Crystal  System  Theory  Remark  Result
zinc-doped GaAlAs₂ (P-4m2) containing 3.4×10²⁰ cm⁻³ of substitutional Zn_Al (3.12% of that sublattice)  periodically doped ordered alloy, neutral impurities, r2SCAN cell parameters from before doping, excluding SOC  TASK on r²SCAN geometries  not checked against measurements  Γ-valley energy relative to the conduction band minimum in the undoped host 0.161 eV; change in Γ-valley energy upon doping, measured from the conduction band edge -0.003 eV; energy of the conduction valley at 0.94 along Γ→M above the CBM, undoped host 0.354 eV; change in the conduction valley energy at 0.94 of the Γ→M path relative to the band edge due to doping 0.006 eV
GaAlAs2 (P-4m2) with C on 6.25% of the Ga sites (6.8×10²⁰ cm⁻³)  ordered alloy, periodic array of neutral dopants, at the undoped r2SCAN lattice, no spin-orbit coupling  DFT-r2SCAN  not checked against measurements  Γ-valley energy relative to the conduction band minimum in the undoped host 0.074 eV; energy of the conduction valley at 0.94 along Γ→M above the CBM, undoped host 0.304 eV